## TaP [P-6m2], -1.2% equibiaxial strain in (0001)
PBE results
strain along the (0001) plane normal: 0.893 %

## OsFeSb3As [Pm], under uniaxial strain of -3% in the [010] direction
SevenNet-l3i5 (machine-learned potential) results
atomic volume: 19.3 Å³ per atom

## Cu2ZnPbS4 [I-4]
PBEsol results
atomic volume: 20.2 Å³ per atom

## Cd4HgZnS6 [Cm], at 2 GPa
SevenNet-0 (machine-learned potential) results
atomic volume: 24.5 Å³ per atom

## Rh2CoNiAl4 [P4/mmm]
PBE results
electronic density of states near the Fermi level (within about 0.2 eV): 0.495 states/eV per atom
spin polarization near the Fermi level: 21.56 %
largest atomic spin magnetic moment: 0.368 μ_B

## GaAlAsSb [Pmm2]
PBEsol results
atomic volume: 25.8 Å³ per atom

## KLiHI [P4mm], +1.5% equibiaxial strain in (100)
PBE results
remark: doubtful
hole eff. mass (directional harmonic avg.): 0.707 m0

## ordered Hf0.5Zr0.5SiO4 [Amm2], under 3 GPa
GLLB-SC results
hole eff. mass (directional harmonic avg.): 1.644 m0